Crystal	Symmetry	Method	Ratio of absorption cross-section to particle volume for a small sphere suspended in water at wavelengths of 400 to 700 nm [μm²/μm³]	Ratio of absorption cross-section to particle volume for a small sphere suspended in water at wavelengths of 700 to 1350 nm [μm²/μm³]
rhombohedral Cu4P2Sc	R-3m	DFT (r2SCAN)	14	4.0